Calculations on a (101̄0)-oriented HfFeGe surface (P6̄2m) (5.6 Å thin film) with PBEsol yield a DOS near E_F (about ±0.2 eV) of 0.742 states/eV per atom and a spin polarisation near the Fermi level of -38.38 %.
Calculations on a (100)-oriented HfW surface (Cmmm) (6.7 Å thin film) with r2SCAN yield a DOS near E_F (about ±0.2 eV) of 1.344 states/eV per atom.
Calculations on CoCu₃ (C2/c) with PBE yield a DOS near E_F (about ±0.2 eV) of 0.726 states/eV per atom, a spin polarisation near the Fermi level of -54.03 % and a maximum site-projected spin moment of 1.494 Bohr magnetons.
With RPBE, we obtain for aluminum diboride (AlB₂) (P6/mmm) a DOS near E_F (about ±0.2 eV) of 0.123 states/eV per atom.
Calculations on a (112̄0)-oriented WMoC surface (R3m) (7.5 Å thin film) with PBE yield a DOS near E_F (about ±0.2 eV) of 0.737 states/eV per atom.
With LDA, we obtain for AuAg3 (C2/m) a DOS near E_F (about ±0.2 eV) of 0.247 states/eV per atom.
Calculations on a (101̄0)-oriented V₂WC₃ surface (P6̄2c) (12.8 Å thin film) with r2SCAN yield a DOS near E_F (about ±0.2 eV) of 0.674 states/eV per atom.
Calculations on a (111)-oriented bcc indium surface (7.7 Å thin film) with r2SCAN (remark: doubtful) yield a DOS near E_F (about ±0.2 eV) of 0.396 states/eV per atom.
With LDA, we obtain for a sheet of CuSnO2 (P4mm) (1 layer) (remark: doubtful) a DOS near E_F (about ±0.2 eV) of 0.260 states/eV per atom.
Calculations on a (110)-oriented B2 NiMn surface (Pm3̄m) (12.2 Å thin film) with revPBE yield a DOS near E_F (about ±0.2 eV) of 0.585 states/eV per atom, a spin polarisation near the Fermi level of -35.08 % and a maximum site-projected spin moment of 3.757 Bohr magnetons.
Calculations on titanium nitride (TiN) (P6₃/mmc) with PBE yield a DOS near E_F (about ±0.2 eV) of 0.373 states/eV per atom and a ⟨v_F⟩ of 4.749 10⁵ m/s.
With r2SCAN, we obtain for a (100)-oriented orthorhombic TiNiSi surface (Pnma) (6.1 Å thin film) a DOS near E_F (about ±0.2 eV) of 0.582 states/eV per atom.
Calculations on HfNiSi₂ (Pmn2₁) with PBE yield a DOS near E_F (about ±0.2 eV) of 0.282 states/eV per atom.
Calculations on the (112̄0) face of copper iron selenide (CuFeSe₂) (P3m1) (5.9 Å thin film) with PBEsol yield a DOS near E_F (about ±0.2 eV) of 0.499 states/eV per atom, a spin polarisation near the Fermi level of 73.95 % and a maximum site-projected spin moment of 2.549 Bohr magnetons.
Calculations on a (110)-oriented cubic lanthanum dihydride surface (4.0 Å thin film) with PBE yield a DOS near E_F (about ±0.2 eV) of 0.437 states/eV per atom.
With r²SCAN+rVV10, we obtain for a freestanding sheet of 1T-chromium ditelluride (4-layer) a DOS near E_F (about ±0.2 eV) of 0.469 states/eV per atom, a spin polarisation near the Fermi level of 30.44 % and a maximum site-projected spin moment of 3.028 Bohr magnetons.
Calculations on MoAsI (R3m) with LDA yield a DOS near E_F (about ±0.2 eV) of 0.245 states/eV per atom and a ⟨v_F⟩ of 3.531 10⁵ m/s.
With LDA, we obtain for a (100)-oriented Cu3Ti-type Cu₃Sn surface (4.3 Å thin film) a DOS near E_F (about ±0.2 eV) of 0.534 states/eV per atom.
Calculations on a (110) film of Fe (about 10 Å thick) with PBEsol yield a DOS near E_F (about ±0.2 eV) of 1.152 states/eV per atom, a spin polarisation near the Fermi level of 9.83 % and a maximum site-projected spin moment of 2.546 Bohr magnetons.
With r2SCAN, we obtain for a (110) film of LaSe (about 8 Å thick, with Pb for the outermost La) a DOS near E_F (about ±0.2 eV) of 0.459 states/eV per atom.
Calculations on the (0001) surface of rhombohedral Sb (R-3m) (7.4 Å film) with PBE+SOC (remark: doubtful) yield a DOS near E_F (about ±0.2 eV) of 0.103 states/eV per atom.
Calculations on the (010) surface of α-ZrSi (Pnma) (5.7 Å film) with PBEsol yield a DOS near E_F (about ±0.2 eV) of 0.430 states/eV per atom.
Calculations on the (112̄0) face of titanium monosulfide (TiS) (P6̄m2) (11.2 Å thin film) with PW91 yield a DOS near E_F (about ±0.2 eV) of 0.805 states/eV per atom.
With PW91, we obtain for a (110)-oriented B2 nickel monoaluminide surface (Pm3̄m) (12.3 Å thin film) a DOS near E_F (about ±0.2 eV) of 0.489 states/eV per atom.